{"formula": "Sr2Au3InGa4", "sg": "P-4m2, no. 115", "xc": "r2SCAN", "states at the Fermi level [per eV per atom]": 0.39}
{"formula": "Cu2MoBr6", "sg": "C2/m, no. 12", "xc": "r2SCAN+U+rVV10", "states at the Fermi level [per eV per atom]": 0.62}